Simulation summary

pristine InP(110), C atom (in C2H6Al; bonded to 3 H and Al; C-Al 1.98 Å) of the adsorbed product of the step AlMe3 → AlMe2* + Me*, adsorbed at an areal density of 0.68/nm² by HSE06 ΔSCF on r2SCAN+rVV10 geometries (remark: not checked against measurements; the product may have lower forms) → C 1s core-level shift with respect to C bound to 3 H and Al in gaseous TMA -0.94 eV
a-In-Zn-O (cation ratio In:Zn = 1:1), O atom (of a hydroxyl; neighbours Zn at 2.07 Å (which has 4 O), Zn at 2.07 Å (4 O), Zn at 2.07 Å (4 O); H at 0.987 Å; 0.99 Å from the defect) at interstitial H (charge +1; as a hydroxyl; nearest metals Zn at 2.3 Å, Zn at 2.3 Å, Zn at 2.6 Å, Zn at 2.9 Å and In at 3.0 Å) by LAK on r2SCAN geometries (remark: such values missed their lab check; a learned potential made the glass; the sign means little, as η is near 1) → ¹⁷O NMR quadrupolar coupling parameter C_Q -5.39 MHz, quadrupolar asymmetry parameter ηQ 0.93
α-cristobalite SiO2(101) slab terminated by 4.9 single Si–OH groups per nm² of surface, etch step (*NH)SiF2(CH3) + HF(g) → *NH2 + SiF3(CH3)(g) (HF breaking the last Si-N back bond), simulation cell of 1.63 nm² by transition-state theory on HSE06-D3(BJ)//r2SCAN+rVV10 with a CCSD(T) cluster correction (remark: r2SCAN+rVV10 missed its lab check on barriers) → decadic logarithm of the barrier-crossing frequency per vacant site in s⁻¹ from the gas at 1 Torr and 25 °C -2.5, decadic logarithm of the barrier-crossing frequency per vacant site in s⁻¹ from the gas at 1 Torr and 250 °C -0.6, decadic logarithm of the barrier-crossing frequency per vacant site in s⁻¹ from the gas at 1 Torr and 600 °C 0.4, log10 of the rate constant in s⁻¹ for reaction from the adsorbed state at 25 °C 1.5, log10 of the rate constant in s⁻¹ for reaction from the adsorbed state at 250 °C 6.0, log10 of the rate constant in s⁻¹ for reaction from the adsorbed state at 600 °C 8.4
Ti2AlC (P63/mmc), Cl migration by the interstitial mechanism, in the fastest direction, within the (001) plane, under 1 bar of Cl2, as if the solution stayed dilute and no compound formed by RPBE + harmonic transition-state theory on rescaled r2SCAN geometries and vibrations (remark: not checked against measurements; one saddle of the network is mostly a move of host atoms, with an assumed prefactor; a lower path may have been missed) → log₁₀ of the permeability Φ (atoms m⁻¹ s⁻¹) at 100 °C -12.3, log₁₀ of the permeability Φ (atoms m⁻¹ s⁻¹) at 400 °C 1.2, log₁₀ of the permeability Φ (atoms m⁻¹ s⁻¹) at 800 °C 7.6
a-In-Zn-O (cation ratio In:Zn = 2:1), O atom (bonded to 2 In and 2 Zn; 3.60 Å from the defect) at an O vacancy (charge +2; the missing O was bonded to 3 In and 1 Zn; nearest metals In at 2.3 Å, In at 2.5 Å, In at 2.6 Å, In at 2.8 Å and Zn at 2.9 Å) by DFT (r2SCAN) (remark: not checked against measurements; a learned potential made the glass; includes a lasting rearrangement of the glass; without the cell's charged background, about 0.2 eV higher per unit of positive charge; with the core hole its sign may differ) → initial-state O 1s core-level shift (CLS) from the mean O binding energy in the defect-free film 0.20 eV, O 1s binding energy shift in the initial-state approximation, relative to the same atom without the defect -0.07 eV
2H-AlN, Sc(Al)-N(i), charge +1, spin 1, about Cs symmetry, nucleus: N with 1 N at 1.26 Å, 2 Al at 1.91 Å and 1 Sc at 2.44 Å, part of the defect, 1.26 Å from the atom with the most spin by DD-PBE0 on HSE06 geometries → isotropic part of the nitrogen-14 hyperfine tensor 8.08 MHz, nitrogen-14 anisotropic hyperfine parameter (A∥ − a)/2 -9.77 MHz, e²Qq/h (¹⁴N) -1.37 MHz, atomic spin population (Voronoi partitioning) 0.694 electrons
initially bare rutile-phase GeO2(110) with O replaced by Br (2 Br per O) at an areal density of 1.9 O nm⁻², reaction O(surface) + Br2(g) → 2 Br(surface) + 1/2 O2(g), surface area of 1.07 nm² per cell by rev-vdW-DF2//r2SCAN+rVV10 (remark: not checked against measurements; sensitive to the slab's thickness) → coverage-averaged reaction energy, 0 → this coverage 0.39 eV
missing N atom near the interface of a SiO2 film on GaN(1-100), 1.7 Å into the GaN from interface 1, at a site bonded to 4 Ga, Fermi level at the VBM of GaN, against N2 molecules by HISS (remark: one site in one model; not checked against measurements) → E_form(q = 0) 4.01 eV, E_form(q = -2) 12.33 eV, E_form(q = -3) 17.31 eV
amorphous InGaZnO_x (In/Ga/Zn molar ratio 4/1/1), In atom (with a share of the trapped electrons; neighbours O at 2.13, 2.18, 2.19, 2.28 and 2.36 Å; nearest metal In at 2.92 Å; 2.16 Å from the defect) at an O vacancy (charge 0; the missing O was bonded to 4 In; nearest metals In at 1.9 Å, In at 2.2 Å, In at 2.3 Å, In at 2.7 Å and In at 3.9 Å) by LAK on r2SCAN geometries (remark: such values missed their lab check, which had only other elements; a learned potential made the glass) → ¹¹⁵In nuclear quadrupole coupling constant (C_Q) 206 MHz, quadrupolar asymmetry parameter ηQ 0.49
gaseous BClBr2, name: dibromochloroborane by G0W0@ωB97X-D3(BJ)//ωB97X-D3(BJ) (remark: not checked against measurements) → binding energy of occupied level 8, counted from the highest, with levels of like energy grouped 24.6 eV, binding energy of occupied level 9, counted from the highest, with levels of like energy grouped 25.1 eV, binding energy of occupied level 10, counted from the highest, with levels of like energy grouped 26.7 eV
the aqueous cleavage of the Si-O bond of Si(OH)3-OH by acid hydrolysis with H3O⁺, 6 further explicit waters, etchant at 1 mol/L, associative path by PBE0-D3(BJ)/SMD//B3LYP-D4 (remark: this method missed its lab check; probably too high, as the hydronium must stay beside the bond) → G(reactant complex) − G(separated reactants) at 25 °C 10.1 kJ/mol, free energy of intermediate 1 (adduct) at 25 °C with respect to the separated reactants 63.7 kJ/mol, Gibbs free energy of the second intermediate (adduct) relative to the separated reactants at 25 °C 60.4 kJ/mol, ΔG‡ for Si-O bond cleavage via TS3 measured from the separated reactants at 25 °C 64.0 kJ/mol, relative free energy of the product complex (PC) at 25 °C, with the sum of the isolated reactants set to zero 12.3 kJ/mol
a-Ga-Zn-O (cation ratio Ga:Zn = 2:1), O atom (neighbours Ga at 1.85 Å (which has 3 O), Ga at 1.92 Å (5 O), Ga at 1.99 Å (5 O); 3.5 Å from the defect) at an O vacancy holding one H (charge -1; as H on metal; the missing O was bonded to 2 Ga and 2 Zn; nearest metals Ga at 1.8 Å, Zn at 2.1 Å, Zn at 2.1 Å, Ga at 2.4 Å and Ga at 3.3 Å) by LAK on r2SCAN geometries (remark: such values missed their lab check; a learned potential made the glass; metals trap two of the electrons; includes a lasting rearrangement of the glass) → ¹⁷O NMR quadrupolar coupling parameter C_Q 3.29 MHz, quadrupolar asymmetry parameter ηQ 0.60
amorphous InGaZnO_x (In/Ga/Zn molar ratio 3/2/1), O atom (bonded to 1 In and 2 Ga; 3.25 Å from the defect) at an O vacancy (charge 0; the missing O was bonded to 1 In and 2 Ga; nearest metals Ga at 1.5 Å, In at 1.9 Å, Ga at 2.2 Å, Ga at 3.4 Å and Ga at 3.5 Å) by DFT (r2SCAN) (remark: not checked against measurements; a learned potential made the glass; with the core hole its sign may differ) → initial-state O 1s core-level shift (CLS) from the mean O binding energy in the defect-free film -0.23 eV, O 1s binding energy shift in the initial-state approximation, relative to the same atom without the defect -0.10 eV
zinc-blende InAs (F-43m), interstitial Zn, charge +2, no free-carrier scattering, 1e20 defects/cm³, 300 K, relaxation-time approximation by HSE06 (partly with r2SCAN force constants) + T-matrix and Boltzmann transport (remark: the same calculation in r2SCAN missed its lab check on dopants that give free carriers; the defect's scattering is probably a little low) → frequency below which phonons contribute 50% of κL 0.93 THz, Λph at 50% cumulative κph 510 nm
amorphous carbon-doped silicon oxide (SiCOH) with a methyl/Si molar ratio of unity (represented by Si22C22O33H66), reaction Si-CH3 + H2S → Si-SH + CH4 of one molecule with one Si-CH3 bond, one bond selected for low ETS, r = 1.84 Å, θ(Si–C–X) = 111°/111°/112°, nearest neighbors of attacked Si: 3 O and 1 C, of leaving C: 3 H and 1 Si by transition-state theory on r2SCAN+rVV10 (remark: not checked against measurements; the glass is a bond-switching model; no tunnelling or back reaction) → log₁₀ A (pre-exponential factor A in s⁻¹, with zero-point correction, 25 °C) 12.0, log₁₀ k (k in s⁻¹, from the reactant complex, 400 °C) -5.6, log₁₀ k_eff (effective rate per bond in s⁻¹, equilibrium with 1 bar gas, 400 °C) -9.0, log₁₀ A (pre-exponential factor A in s⁻¹, with zero-point correction, 400 °C) 11.6, log₁₀ k (k in s⁻¹, from the reactant complex, 900 °C) 1.6, log₁₀ k_eff (effective rate per bond in s⁻¹, equilibrium with 1 bar gas, 900 °C) -2.7
diamond(100)-(2×1):H, one H per dimer carbon atom, etch step (*C)2(*CH)CH + NF2(g) → (*C)2(*CH)C• + NHF2(g) (NF2• taking H), simulation cell of 1.01 nm² by r2SCAN+rVV10 (remark: this method missed its lab check on barriers; semilocal DFT tends to lower or remove radicals' barriers; the product is barely a minimum) → E(TS) − E(adsorbed products) 0.00 eV
clean Ru(0001), band of the antisymmetric C-H stretch of CH3 bonded to C (4 modes per cell) at the reacting site before the step ZnEt* → Zn* + Et* (earlier: ZnEt2 dissociates at its bond to Et), in-plane cell area of 1.0 nm² by r2SCAN+rVV10 → mean length of the bonds involved in the stretch 1.095 Å, longitudinal interatomic force constant (Cartesian IFC) of the bond 29.4 eV/Å²
amorphous Ga-Zn oxide (Ga:Zn = 1:2), Zn atom (bonded to 4 O; 3.50 Å from the defect) at interstitial H (charge -1; as a hydroxyl; nearest metals Zn at 2.5 Å, Ga at 2.5 Å, Zn at 2.6 Å, Ga at 2.7 Å and Zn at 2.8 Å) by DFT (r2SCAN) (remark: such values missed their lab check; a learned potential made the glass; it may ionize in a larger cell; metals trap two of the electrons, and in HSE06 such forms are almost never as stable as charge +1) → ⁶⁷Zn quadrupole coupling C_Q (eQV_zz/h) 18.1 MHz, quadrupolar asymmetry parameter ηQ 0.45
surface dissociation step HfF3* + * → HfF2* + F* on Hf/N-terminated HfN(100) by r2SCAN+rVV10//rev-vdW-DF2 (remark: the same calculation in rev-vdW-DF2 missed its lab check) → transition-state energy relative to the adsorbed reactant 1.08 eV
Si40O70 model of amorphous SiOₓ with x = 1.75, reaction Si-O + H2 → Si-H + H-O of one molecule with one Si-O bond, one typical 1.63 Å bond, attacked Si coordination: 3 O + 1 Si, leaving O coordination: 2 Si, angle at leaving O: 144° by rev-vdW-DF2 on r2SCAN+rVV10 geometries (remark: the same calculation in r2SCAN+rVV10 missed its lab check on reaction energies; the glass is a bond-switching model) → net reaction energy E_rxn (reference: molecule in vacuum and empty glass matrix, negative values favorable) 1.58 eV
Ru(CH2C(CH)CH2)(ads) on RuAl(110) (Al/Ru-terminated) by rev-vdW-DF2 (remark: this method missed its lab check) → reaction energy of formation from solid ruthenium, gaseous CH4 and gaseous H2 4.35 eV
cubic Y2O3 (Ia-3), Cu on Y's site, on the Y site with 6 O neighbours at a mean 2.28 Å, net spin 2 μB at charge 0 and 1 μB at charge -1, in a metastable form at charge -1 by DD-r2SCAN (remark: such values missed their lab check) → emission bandwidth at 0 K for electron capture by a center of charge 0 0.53 eV
dissociation of adsorbed SiFCH3 into adsorbed SiCH3 and adsorbed F on the Si-terminated (021) surface of C49-TiSi2 (indexed with a < c < b) by RPBE//rev-vdW-DF2 (remark: not checked against measurements) → ΔE_rxn (species adsorbed separately) -0.11 eV
clean Al(111), band of the Al-Cl stretch of Cl bonded to Al and Mo (2 modes per cell) at the reacting site after the step MoCl5 → MoCl4* + Cl*, in-plane cell area of 1.1 nm² by DFT (PBEsol) (remark: the product may have lower forms) → mean length of the bonds involved in the stretch 2.319 Å